Within r2SCAN, MgMnCr4Se8 in F-43m, #216 is found to have an electrons per atom (filled shells, Mn 3d) of 5.3, a band centre from the valence band top (filled shells, Mn 3d) of -3.26 eV, an electrons per atom (filled shells, Cr 3d) of 4.7, a band centre from the valence band top (filled shells, Cr 3d) of -2.22 eV, an electrons per atom (filled shells, Se 4p) of 4.8 and a band centre from the valence band top (filled shells, Se 4p) of -2.89 eV.
Ca3Al3NbSi2O14 in P321, #150 was studied in r2SCAN, where its electrons per atom (filled shells, Al 3p) equals 0.7, its band centre from the valence band top (filled shells, Al 3p) equals -3.50 eV, its electrons per atom (filled shells, Nb 4d) equals 2.5, its band centre from the valence band top (filled shells, Nb 4d) equals -3.55 eV, its electrons per atom (filled shells, Si 3p) equals 0.9 and its band centre from the valence band top (filled shells, Si 3p) equals -3.86 eV.
C14H12BNO8 in P-1, #2 was studied in r2SCAN+rVV10, where its electrons per atom (filled shells, O 2p) equals 4.8, its band centre from the valence band top (filled shells, O 2p) equals -3.15 eV, its electrons per atom (filled shells, N 2p) equals 3.5 and its band centre from the valence band top (filled shells, N 2p) equals -5.91 eV.
Cu2FeScO4 in P-3m1, #164 was studied in r2SCAN+U, where its electrons per atom (filled shells, O 2p) equals 5.1 and its band centre from the valence band top (filled shells, O 2p) equals -4.39 eV.
TaSb3O8 in Pc, #7 was studied in r2SCAN, where its electrons per atom (filled shells, Ta 5d) equals 2.3, its band centre from the valence band top (filled shells, Ta 5d) equals -4.14 eV, its electrons per atom (filled shells, Sb 5s) equals 1.3, its band centre from the valence band top (filled shells, Sb 5s) equals -6.37 eV, its electrons per atom (filled shells, Sb 5p) equals 1.3 and its band centre from the valence band top (filled shells, Sb 5p) equals -4.15 eV.
Mg2WIr5B2 in P4/mbm, #127 was studied in r2SCAN, where its electrons per atom (filled shells, W 5d) equals 4.9, its band centre from the Fermi level (filled shells, W 5d) equals -3.74 eV, its electrons per atom (filled shells, Ir 5d) equals 8.0, its band centre from the Fermi level (filled shells, Ir 5d) equals -3.81 eV, its electrons per atom (filled shells, B 2p) equals 2.7 and its band centre from the Fermi level (filled shells, B 2p) equals -5.68 eV.
HfZrGa2 in I41md, #109 was studied in r2SCAN, where its electrons per atom (filled shells, Hf 5d) equals 3.0, its band centre from the Fermi level (filled shells, Hf 5d) equals -1.71 eV, its electrons per atom (filled shells, Zr 4d) equals 3.0, its band centre from the Fermi level (filled shells, Zr 4d) equals -1.61 eV, its electrons per atom (filled shells, Ga 4s) equals 1.0 and its band centre from the Fermi level (filled shells, Ga 4s) equals -6.78 eV.
TiPd3In2 in Cmmm, #65 was studied in r2SCAN, where its electrons per atom (filled shells, Ti 3d) equals 2.7, its band centre from the Fermi level (filled shells, Ti 3d) equals -2.41 eV, its electrons per atom (filled shells, Pd 4d) equals 9.3, its band centre from the Fermi level (filled shells, Pd 4d) equals -3.60 eV, its electrons per atom (filled shells, In 5s) equals 1.1 and its band centre from the Fermi level (filled shells, In 5s) equals -6.52 eV.
Within r2SCAN, Mg5Ni4Ag in P4/mmm, #123 is found to have an electrons per atom (filled shells, Ni 3d) of 9.1, a band centre from the Fermi level (filled shells, Ni 3d) of -1.65 eV, an electrons per atom (filled shells, Ag 4d) of 9.9 and a band centre from the Fermi level (filled shells, Ag 4d) of -5.33 eV.
Within r2SCAN, Cu2Au3 in C2/m is found to have an electrons per atom (filled shells, Cu 3d) of 9.8, a band centre from the Fermi level (filled shells, Cu 3d) of -2.46 eV, an electrons per atom (filled shells, Au 5d) of 9.8 and a band centre from the Fermi level (filled shells, Au 5d) of -4.66 eV.
Ag7Zn2Ga3 in P2/m was studied in r2SCAN, where its electrons per atom (filled shells, Ga 4p) equals 2.6 and its band centre from the Fermi level (filled shells, Ga 4p) equals -3.65 eV.
Within r2SCAN+rVV10, PdC10N2H10Cl2 in P-1 is found to have an electrons per atom (filled shells, C 2p) of 2.9, a band centre from the valence band top (filled shells, C 2p) of -5.11 eV, an electrons per atom (filled shells, Cl 3p) of 5.6 and a band centre from the valence band top (filled shells, Cl 3p) of -1.64 eV.